First-principles data

With r2SCAN+SOC, we obtain for a Li-on-Cu substitution in T′-lanthanum cuprate in I4/mmm (on 1 of 5 sublattice sites) (remark: doubtful: the average over energy may be far from the value at the Fermi level itself, and can even change the other way) a density of states within about 0.4 eV of the Fermi energy of 0.228 states/eV per atom.

Calculations on Cu substituting for Ni (site 5 of 5) in Fe3Co2Ni5 in P3m1 (20% Cu) with optB88-vdW yield a density of states within about 0.4 eV of the Fermi energy of 1.244 states/eV per atom, a spin polarization around the Fermi energy of -32.51 %, a net spin magnetic moment per cell of 12.31 Bohr magnetons and a largest on-site spin moment of 2.294 Bohr magnetons.